Calculated properties

Pb4Te3Se (Pm-3m) by DFT (PBEsol) → volume 32.1 Å³/atom
β-quartz SiO2 by r2SCAN meta-GGA → electron effective mass 0.52 m_e [observed: SiO2 (amorphous): electron mass 0.5 m_e (film, tunnelling effective mass, thermally grown thin oxide, Fowler-Nordheim tunnelling)]
Si2GeSn (P3m1, #156), at 4 GPa by LDA+SOC → lowest optical phonon at the zone centre (negative if imaginary) 43.36 cm⁻¹
BaZrAg2Sb4 (P4mm, #99) by DFT-LDA → lattice constant a 4.260 Å, lattice constant c 10.91 Å, density 7.814 g/cm³, mean distance to the nearest neighbour 2.941 Å
AuIn (Pm-3m, #221) by WC (remark: doubtful: it includes the strain energy of another functional's geometry) → energy relative to the Cm structure -15.66 meV/atom
Mn (Im-3m, #229) by DFT-LDA (remark: not the ground state; doubtful) → shear modulus (Hill average) 62.91 GPa, Young's modulus (Hill average) 177.4 GPa, elastic constant C11 351.4 GPa, elastic constant C12 316.1 GPa, elastic constant C44 136.3 GPa [observed: Mn (I-43m): Young's modulus 191 GPa (293 K, annealed); Mn (α, I-43m): shear modulus 79.5 GPa]
ZrSn3S8, ultrathin sheet, +2.4% biaxial strain in its plane by DFT (PBEsol) → ionization potential 6.71 eV
Li2FeNiO4 (I-4m2, #119), +0.8% biaxial strain in the (110) plane by DFT (PBEsol) → lattice constant a 4.014 Å, lattice constant c 8.187 Å, density 4.846 g/cm³, mean distance to the nearest neighbour 1.919 Å, shortest distance from Li to its first shell of neighbours 2.012 Å, longest distance from Li to its first shell of neighbours 2.226 Å
InCuO (C2/c), at 4 GPa by r2SCAN meta-GGA → longest distance from In to its first shell of neighbours 2.377 Å, change in volume -7.346 %
Ti3V2CN4 (R-3m), -2.4% uniaxial strain along [11-20] by GFN1-xTB (tight binding) → volume 8.4 Å³/atom
HfTiCl8 (P2, #3) by PBE+D3(BJ) → volume 26.4 Å³/atom
FePtNi6 (P4/mmm, #123) by MACE-MPA-0 (machine-learned potential) → elastic constant C44 126.1 GPa
SnSi7 (Pm, #6), on the lattice of GeSi7 by SCAN (remark: doubtful: the gap is so narrow that the bands may be crossed or inverted) → theoretical smallest direct gap 0.142 eV
SnGeSe2 (Cm, #8) by DFT (PBEsol) → formation energy -0.34 eV/atom
Si5GeN8 (Pm, #6), -1.5% biaxial strain in the (001) plane by DFT-LDA → theoretical smallest direct gap 4.306 eV
Ni2Cu3 (I4/mmm, #139), +2% uniaxial strain along [110] by DFT (PBEsol) → lattice constant a 2.498 Å, lattice constant c 17.53 Å, density 9.353 g/cm³, mean distance to the nearest neighbour 2.460 Å, shortest distance from Cu to its first shell of neighbours 2.458 Å, longest distance from Cu to its first shell of neighbours 2.542 Å
Sn3Pb3Si2 (P3m1, #156), +2% uniaxial strain along [1-100] by DFT (PBE) → lattice constant a 4.650 Å, lattice constant c 15.17 Å, density 6.127 g/cm³, mean distance to the nearest neighbour 2.768 Å, shortest distance from Si to its first shell of neighbours 2.659 Å, longest distance from Si to its first shell of neighbours 2.811 Å
cubic perovskite CsSnBr3 by DFT-LDA → theoretical smallest direct gap 0.174 eV
Li2TaAsO6 (R3, #146) by DFT (PBEsol) → density 6.339 g/cm³, mean distance to the nearest neighbour 1.882 Å, lattice constant a 5.017 Å, lattice constant c 13.18 Å, mean distance from the As site to its 6 nearest neighbours 1.844 Å
WMoO6 (Cmm2), started as Cmm2 (form 1) by DFT (PBEsol) → theoretical smallest direct gap 1.040 eV
Si3Ge2Sn (P3m1), -0.5% biaxial strain in the (0001) plane by GLLB-SC → theoretical band gap 0.51 eV
CaIrS2O (Cmcm, #63), at 10 GPa by DFT (PBEsol) → volume 14.4 Å³/atom
InAl7N8 (Cm, #8), +0.8% uniaxial strain along [100] by DFT (PBEsol) → lattice constant a 21.27 Å, lattice constant b 3.153 Å, lattice constant c 5.481 Å, density 3.893 g/cm³, mean distance to the nearest neighbour 1.904 Å, shortest distance from In to its first shell of neighbours 2.068 Å
CoNi2Si6 (Immm), -1% uniaxial strain along [100] by GFN1-xTB (tight binding) → volume 14.4 Å³/atom